- LiSrBi (Pnma, No. 62): r2SCAN + SOC (remark: The undoped crystal's own electrons and holes change the coefficient by 10 μV/K or more up to 10¹⁸ per cm³ at 600 K and up to 10¹⁹ at 900 K, and the second set's often at heavier doping and lower temperature too. Those values hang on the gap, and on giving electrons and holes the same relaxation time. r2SCAN usually makes a gap too narrow. HSE06 gives these bands a gap of 0.50 eV) intrinsic carrier conc. (T = 300 K) 1.5e+15 cm⁻³, intrinsic carrier conc. (T = 600 K) 3.8e+17 cm⁻³, intrinsic carrier conc. (T = 900 K) 3.4e+18 cm⁻³
- Ru₄Al₃B₂ (P4/mmm, No. 123): HSE06 + SOC intrinsic carrier conc. (T = 300 K) 3.6e+21 cm⁻³, intrinsic carrier conc. (T = 600 K) 3.7e+21 cm⁻³, intrinsic carrier conc. (T = 900 K) 3.8e+21 cm⁻³
- BaAu2P4 (Fddd): r2SCAN + SOC (remark: The undoped crystal's own electrons and holes change the coefficient by 10 μV/K or more up to 10¹⁸ per cm³ at 600 K and up to 10¹⁹ at 900 K, and the second set's often at heavier doping and lower temperature too. Those values hang on the gap, and on giving electrons and holes the same relaxation time. r2SCAN usually makes a gap too narrow. HSE06 gives these bands a gap of 0.75 eV) intrinsic carrier conc. (T = 300 K) 2.7e+15 cm⁻³, intrinsic carrier conc. (T = 600 K) 9.8e+17 cm⁻³, intrinsic carrier conc. (T = 900 K) 9.2e+18 cm⁻³
- GeAs₂Te₄ (R-3m, No. 166): r2SCAN + SOC (remark: The undoped crystal's own electrons and holes change the coefficient by 10 μV/K or more up to 10¹⁸ per cm³ at 300 K, up to 10¹⁹ at 600 K and up to 10²⁰ at 900 K, and the second set's often at heavier doping and lower temperature too. Those values, of which some even have their sign reversed, hang on the gap, and on giving electrons and holes the same relaxation time. r2SCAN usually makes a gap too narrow. HSE06 gives these bands a gap of 0.31 eV) intrinsic carrier conc. (T = 300 K) 7.2e+17 cm⁻³, intrinsic carrier conc. (T = 600 K) 1.1e+19 cm⁻³, intrinsic carrier conc. (T = 900 K) 4.4e+19 cm⁻³
- AgAlSiTe₄ (I-4, No. 82): r2SCAN + SOC intrinsic carrier conc. (T = 600 K) 4.1e+14 cm⁻³, intrinsic carrier conc. (T = 900 K) 4.6e+16 cm⁻³
- AgCdInS₃ (Cm, No. 8): r2SCAN + SOC (remark: The undoped crystal's own electrons and holes change the coefficient by 10 μV/K or more up to 10¹⁸ per cm³ at 600 K and up to 10¹⁹ at 900 K, and the second set's often at heavier doping and lower temperature too. Those values, of which some even have their sign reversed, hang on the gap, and on giving electrons and holes the same relaxation time. r2SCAN usually makes a gap too narrow. HSE06 gives these bands a gap of 1.25 eV) intrinsic carrier conc. (T = 600 K) 9.3e+16 cm⁻³, intrinsic carrier conc. (T = 900 K) 1.2e+18 cm⁻³
- AgCuHgGeSe₄ (I-4, No. 82): r2SCAN + SOC (remark: The undoped crystal's own electrons and holes change the coefficient by 10 μV/K or more up to 10¹⁹ per cm³ at 300 K, up to 10²⁰ at 600 K and up to 10²⁰ at 900 K, and the second set's often at heavier doping and lower temperature too. Those values, of which some even have their sign reversed, hang on the gap, and on giving electrons and holes the same relaxation time. r2SCAN can close a real gap) intrinsic carrier conc. (T = 300 K) 2.2e+18 cm⁻³, intrinsic carrier conc. (T = 600 K) 8.6e+18 cm⁻³, intrinsic carrier conc. (T = 900 K) 2.4e+19 cm⁻³
- stannite Cu₂BeSnS₄: r2SCAN + SOC (remark: The undoped crystal's own electrons and holes change the coefficient by 10 μV/K or more up to 10¹⁹ per cm³ at 600 K and up to 10²⁰ at 900 K, and the second set's often at heavier doping and lower temperature too. Those values, of which some even have their sign reversed, hang on the gap, and on giving electrons and holes the same relaxation time. r2SCAN usually makes a gap too narrow. HSE06 gives these bands a gap of 1.16 eV) intrinsic carrier conc. (T = 300 K) 1.4e+16 cm⁻³, intrinsic carrier conc. (T = 600 K) 1.5e+18 cm⁻³, intrinsic carrier conc. (T = 900 K) 1.2e+19 cm⁻³
- SmAuSn (P6₃mc, No. 186): r2SCAN + SOC (remark: The undoped crystal's own electrons and holes change the coefficient by 10 μV/K or more up to 10²⁰ per cm³ at 300 K, up to 10²⁰ at 600 K and up to 10²⁰ at 900 K, and the second set's often at heavier doping and lower temperature too. Those values, of which some even have their sign reversed, hang on the overlap, and on giving electrons and holes the same relaxation time. r2SCAN can close a real gap. In the DFT code and without spin-orbit coupling, HSE06 gives these bands no gap) intrinsic carrier conc. (T = 300 K) 2e+20 cm⁻³, intrinsic carrier conc. (T = 600 K) 2.4e+20 cm⁻³, intrinsic carrier conc. (T = 900 K) 3e+20 cm⁻³
- CuCo₄GaS₈ (F-43m, No. 216): HSE06 + SOC intrinsic carrier conc. (T = 900 K) 2.8e+16 cm⁻³
- CuInGeSe₄ (I-4, No. 82): r2SCAN + SOC (remark: The undoped crystal's own electrons and holes change the coefficient by 10 μV/K or more up to 10¹⁸ per cm³ at 900 K, and the second set's often at heavier doping and lower temperature too. Those values hang on the gap, and on giving electrons and holes the same relaxation time. r2SCAN usually makes a gap too narrow. HSE06 gives these bands a gap of 1.64 eV) intrinsic carrier conc. (T = 600 K) 1.5e+15 cm⁻³, intrinsic carrier conc. (T = 900 K) 1.1e+17 cm⁻³
- Ca₃GeN₃ (R-3, No. 148): HSE06 + SOC intrinsic carrier conc. (T = 900 K) 8e+16 cm⁻³
- Ga₂Te₂S (Imm2, No. 44): r2SCAN + SOC intrinsic carrier conc. (T = 900 K) 4.2e+15 cm⁻³
- Ba2Zn2O2TeSe (P3m1): HSE06 + SOC intrinsic carrier conc. (T = 900 K) 1e+15 cm⁻³
- Ba₂HfSe₂S₂ (I4/mmm, No. 139): HSE06 + SOC intrinsic carrier conc. (T = 600 K) 2.7e+14 cm⁻³, intrinsic carrier conc. (T = 900 K) 3.7e+16 cm⁻³
- BiScS₃ (R3c, No. 161): HSE06 + SOC intrinsic carrier conc. (T = 900 K) 1.1e+16 cm⁻³
- Au₂SbS₂ (C2/m, No. 12): r2SCAN + SOC (remark: The undoped crystal's own electrons and holes change the coefficient by 10 μV/K or more up to 10¹⁸ per cm³ at 600 K and up to 10¹⁹ at 900 K, and the second set's often at heavier doping and lower temperature too. Those values, of which some even have their sign reversed, hang on the gap, and on giving electrons and holes the same relaxation time. r2SCAN usually makes a gap too narrow. HSE06 gives these bands a gap of 1.18 eV) intrinsic carrier conc. (T = 600 K) 9.2e+16 cm⁻³, intrinsic carrier conc. (T = 900 K) 1.9e+18 cm⁻³
- ordered In₀.₅Ga₀.₅N (I-42d, No. 122): HSE06 + SOC intrinsic carrier conc. (T = 900 K) 3.4e+15 cm⁻³
- WMo3Se4S4 (P3m1): HSE06 + SOC intrinsic carrier conc. (T = 600 K) 1.1e+16 cm⁻³, intrinsic carrier conc. (T = 900 K) 3.7e+17 cm⁻³
- Bi4SiSe7 (P-3m1): HSE06 + SOC intrinsic carrier conc. (T = 300 K) 4.7e+16 cm⁻³, intrinsic carrier conc. (T = 600 K) 2.7e+18 cm⁻³, intrinsic carrier conc. (T = 900 K) 1.5e+19 cm⁻³
- ordered Ba₀.₅Sr₁.₅Si (Pmc2₁, No. 26): HSE06 + SOC intrinsic carrier conc. (T = 300 K) 1.4e+14 cm⁻³, intrinsic carrier conc. (T = 600 K) 1.1e+17 cm⁻³, intrinsic carrier conc. (T = 900 K) 1.8e+18 cm⁻³
- CuAs₃O₈ (C2/m, No. 12): HSE06 + SOC intrinsic carrier conc. (T = 600 K) 3e+16 cm⁻³, intrinsic carrier conc. (T = 900 K) 1.1e+18 cm⁻³
- chalcopyrite AgGaS2 (I-42d): r2SCAN + SOC intrinsic carrier conc. (T = 900 K) 3.5e+15 cm⁻³
- trigonal SrGe₂: HSE06 + SOC intrinsic carrier conc. (T = 300 K) 1.6e+20 cm⁻³, intrinsic carrier conc. (T = 600 K) 1.8e+20 cm⁻³, intrinsic carrier conc. (T = 900 K) 2.2e+20 cm⁻³